zincblende GaAs (F4̄3m, cubic), arsenic vacancy defect complexed with silicon at the arsenic position (Vac_{As}–Si_{As}), most stable geometry for each charge state by r2SCAN → (+2/0) level relative to the valence band maximum 0.04 eV, pressure dependence of the (+2/0) level above EV, d(ET − EV)/dP -95 meV/GPa, pressure coefficient of the depth of the (+2/0) charge transition level below the conduction band edge 205 meV/GPa
Ta₂C (P3̄m1, trigonal), tin impurity atoms dissolved, chemical-potential range limited by precipitation of the pure elements or by vacancies forming spontaneously, without other compounds as competing phases by RPBE on r2SCAN geometries (remark: the same calculation in r2SCAN missed its lab check) → equilibrium Ea for Ta-vacancy-assisted diffusion from the ground-state site, Ta-rich 8.11 eV, Q (V_Ta mechanism, equilibrium, C-rich, from the most stable site) 7.11 eV
alpha-quartz SiO₂, interstitial lithium atom complexed with boron at the silicon position (Liᵢ–B_{Si}), charge +1, spin 1/2, about C1 symmetry, nucleus: Li with 4 O at 1.90 to 2.07 Å, part of the defect, 1.9 Å from the atom with the most spin by PBEsol on HSE06 geometries → ⁷Li isotropic hyperfine coupling constant -2.57 MHz, ⁷Li dipolar hyperfine coupling T (A∥ = a_iso + 2T) 2.63 MHz, e²qQ/h for ⁷Li 0.11 MHz, local spin population from Voronoi analysis 0.000 electrons
zincblende CdS (F4̄3m, cubic), potassium at the cadmium position (K_{Cd}), Δμi = 0 for all elements, relative to the elemental phases by r2SCAN with HSE06 band edges (remark: not checked against measurements) → formation energy with the Fermi level at midgap 0.90 eV, stable charge state q at midgap EF -1 e
amorphous Ga-Zn-O with Ga:Zn = 5:1, H atom (of a hydroxyl; nearest O at 0.973 and 2.08 Å; its O has Ga at 1.83 Å (which has 4 O), Ga at 2.06 Å (5 O)) at interstitial H (charge +1; as a hydroxyl; nearest metals Ga at 2.4 Å, Zn at 2.6 Å, Ga at 2.6 Å, Zn at 3.1 Å and Ga at 3.1 Å) by r2SCAN (remark: such values missed their lab check, which had only other elements; a learned potential made the glass; includes a lasting rearrangement of the glass) → ²H QCC (C_Q) 0.271 MHz, η (EFG) 0.10
HfO₂ (Pca2₁, orthorhombic), fluorine at the oxygen position complexed with carbon at the oxygen position (F_{O}–C_{O}), charge +2, spin 1/2, on the O site with 3 Hf at a mean 2.10 Å and the O site with 3 Hf at a mean 2.10 Å, about C1 symmetry, nucleus: Hf with 6 O at 2.04 to 2.26 Å and 1 C at 2.47 Å, 2.47 Å from the atom with the most spin by HSE06 (remark: the electron may be partly the host's own; the isotropic part lacks core polarization) → isotropic component of the ¹⁷⁷Hf hyperfine tensor 103 MHz, dipolar ¹⁷⁷Hf hyperfine coupling constant T (A∥ = a_iso + 2T) 8.87 MHz
bare Al(111) slab, Cl atom (bonded to 2 Al of the surface) of reacted ClF3 (split into Cl (on Al) and 3 × F (on Al)), adsorbed at a surface density of 0.91 × 10¹⁴ per cm² by RPBE ΔSCF on r2SCAN+rVV10 geometries (remark: its lab check passed, but had no case like this; other products may be lower) → binding energy of the Cl 2p3/2 photoemission line (zero at the Fermi level, calibrated using one measured line) 199.26 eV
the reaction Ti(N(CH3)2)3(Cp)* → Ti(N(CH3)2)2(Cp)* + N(CH3)2* on Si-terminated C54-TiSi2(111) precovered with 2.8 (Cp) per nm², 1.82 nm² cell by harmonic transition-state theory on r2SCAN+rVV10//rev-vdW-DF2 (remark: the same calculation in rev-vdW-DF2 missed its lab check on clean surfaces' barriers; may be too fast, as any rise to the separated fragments isn't counted) → log10 of the forward rate constant in s⁻¹ at 200 °C -3.1, log10 of the forward rate constant in s⁻¹ at 300 °C -0.6, log10 of the forward rate constant in s⁻¹ at 400 °C 1.2, log10 of the reactive uptake coefficient at 300 °C, excluding site blocking by the layer -12.4
amorphous Ru₅₀Zr₅₀ with one Ru atom replaced by Zr, site-averaged by r2SCAN (remark: a learned potential made the glass) → net atomic charge of Zr from Bader analysis 0.88 e, VB(Zr) 16.8 Å3, atomic magnetic moment of Zr 0 Bohr magnetons, distance between Zr and the closest atom 2.54 Å
wurtzite GaN, nitrogen vacancy defect complexed with zinc at the gallium position (Vac_{N}–Zn_{Ga}), most stable geometry for each charge state by r2SCAN (remark: not checked against measurements) → algebraically smallest eigenvalue of Pij, the elastic dipole tensor, in the 0 charge state (positive if the crystal expands) -2.3 eV, second-largest principal component of the elastic dipole tensor for charge state 0 (positive if the defect expands the lattice) -2.3 eV, largest principal value of the elastic dipole tensor in charge state 0 (positive for lattice expansion) -1.1 eV
HBr-modified α-Al₂O₃(11̄02) (1.6 molecules/nm² adsorbed on the bare surface), removal of one surface atom as H2O(g), surface unit cell of 1.22 nm² by r2SCAN+rVV10 (remark: not checked against measurements; an upper bound) → energy of removal at the most favourable site found, using surface ligands where any are needed 3.00 eV
reaction Rh(EtCp)(cod)* → Rh(cyclo[CCH2CH2CHCHCH2CH2CH])(EtCp)* + H* on Rh(211) precovered with 11.2 H per nm², 1.78 nm² cell, cod: 1,5-cyclooctadiene by optB88-vdW//rev-vdW-DF2 (remark: the same calculation in rev-vdW-DF2 missed its lab check on clean surfaces' barriers; an adsorbate's ring lies on the surface, and has nearly left its metal; the barrier may be too high, as the path starts above the reactants' lowest state) → reaction barrier measured from the adsorbed reactant 0.93 eV
(2×1) Ge(100) with Cl on every dimer atom, one each, etch step Br(g) → Br (on the site's own Ge), with none of the surface's bonds parted (the first reaction of Br• near the Ge-Ge dimer bond of (*Ge)2(*GeCl)GeCl), surface unit cell of 1.28 nm² by RPBE//r2SCAN+rVV10 (remark: r2SCAN+rVV10 missed its lab check on barriers; a barrierless path may exist; another bond may react more easily; its electronic state is in doubt; semilocal DFT tends to lower or remove radicals' barriers; the etchant has already bound at the start; the saddle may be that of another motion; without the halogen atom's spin-orbit coupling) → energy of the transition state relative to the isolated reactants -0.35 eV
Cu3Al (Pmmn), interstitial C next to a vacancy of Cu, vacancy on the 4e Cu site, with the a axis shorter than b by RPBE + defect scattering theory (remark: not checked against measurements) → isotropic average of the dilute-limit defect resistivity per at.% 12.1 μΩ cm per at.%
amorphous multicomponent oxide with In, Ga and Zn cations in a mole ratio of 5:1:6, O atom (of a hydroxyl; neighbours Zn at 1.96 Å (which has 4 O), Zn at 1.99 Å (4 O), In at 2.18 Å (4 O); H at 1.008 Å; 1.01 Å from the defect) at interstitial H (charge +1; as a hydroxyl; nearest metals Zn at 2.4 Å, Zn at 2.4 Å, In at 2.6 Å, Ga at 2.7 Å and In at 2.9 Å) by r2SCAN (remark: such values missed their lab check; a learned potential made the glass) → oxygen-17 quadrupolar coupling C_Q -3.57 MHz, η (EFG) 0.61
transition state for anionic OH⁻ cleavage of the Ta-O bond in the Ta₂O₅ model cluster TaO(OH)₂-OTaO(OH)₂, in aqueous solution, no further explicit waters, etchant at 1 mol/L, hydrolysis; at this point: Ta-O breaks by ωB97M-V/SMD//B3LYP-D4 → Ta-O WBO (bond to leaving group) 0.07, IAO partial charge of the central Ta 1.96 e, IAO charge q(O) of the leaving atom -0.88 e
β-phase Si₃N₄(0001) at coverages of 6.0 NH₂ nm⁻² and 6.0 NH nm⁻², reaction N-H* + Ga(NMe2)3 → N-Ga(NMe2)2* + HNMe2 (first ligand exchange), 1.50 nm² surface cell by r2SCAN+rVV10 → ΔE_ZPE for the forward barrier from the adsorbed state -0.11 eV, ZPE correction to the TS energy (relative to separated reactants) -0.06 eV, ZPE(adsorbed pre-reaction complex) − ZPE(separated reactants) 0.05 eV, ΔZPVE from isolated reactants to isolated products 0.01 eV
a single Al adatom at a B step (with a triangular microfacet) of Au(111) by r2SCAN+rVV10 (remark: this method missed its lab check on metal adatoms; one such structure, met by chance) → Ead from the free atom, after surface incorporation or rearrangement -4.599 eV
all-amorphous Al₂O₃-on-SiO₂ stack, O atom (bonded to 2 Si at 1.60 to 1.61 Å with an angle of 150°; 2.4 Å from the defect's centre; 6.4 Å into the amorphous SiO2 from the other interface) at an O vacancy (charge 0; 5.9 Å into the amorphous SiO2 from the interface) in a stack by PBEsol ΔSCF on HSE06 geometries (remark: atoms' shifts narrowly missed their lab check; one small model of the interface) → O 1s core-level shift (CLS) referenced to the same atom in the defect-free cell -0.25 eV, initial-state contribution to the O 1s core-level shift relative to the same atom without the defect 0.04 eV, final-state (screening) contribution to the O 1s binding energy shift relative to the same atom in the defect-free structure -0.29 eV
elementary step TaI₅* → TaI₄* + I* on Al₃Ta(110) (Al termination) with CH₃ pre-adsorbed at 7.2 per nm², 1.4 nm² surface supercell by harmonic transition-state theory on RPBE//rev-vdW-DF2 (remark: the layer has a lower arrangement that the search missed; the layer rearranges into a higher form than its reference, and a lower one may exist; only an estimate, as no saddle converged; may be too fast, as any rise to the separated fragments isn't counted; the reactant is unbound in this method, so this means little) → log10 of the forward rate constant in s⁻¹ at 200 °C 7.1, log10 of the forward rate constant in s⁻¹ at 300 °C 8.1, log10 of the forward rate constant in s⁻¹ at 400 °C 8.8
2H-AlN, nitrogen vacancy defect complexed with germanium at the aluminum position (Vac_{N}–Ge_{Al}), charge +1, spin 1/2, about Cs symmetry, nucleus: Al with 3 N at 1.86 to 1.87 Å, 3.14 Å from the atom with the most spin by r2SCAN on HSE06 geometries (remark: the isotropic part lacks core polarization) → ²⁷Al Fermi contact coupling A_iso 77.4 MHz, ²⁷Al anisotropic hyperfine constant b (A∥ = a + 2b) 8.86 MHz
SiCl₃I* on Si-terminated Mo₅Si₃(110) by rev-vdW-DF2 (remark: this method missed its lab check) → ΔE_ads (negative for stable adsorption) -0.64 eV, formation energy (gas-phase reference states: HCl, SiH₄, HI, H₂) -3.64 eV
individual Ge atom on an uncovered InAs(110) substrate by r2SCAN+rVV10 (remark: not checked against measurements) → Ead, free-atom reference (negative for exothermic adsorption) -2.539 eV
N_O with added F near the a-SiO₂/a-InGaZnO₄ interface, 1.3 Å deep in a-InGaZnO₄, measured from interface 1 by HSE06 (remark: one site in one model; its depth differs with its charge) → integrated spin density in charge state +1 1 Bohr magnetons, peak single-atom spin from Hirshfeld population analysis, on N, in the +1 charge state 0.53 Bohr magnetons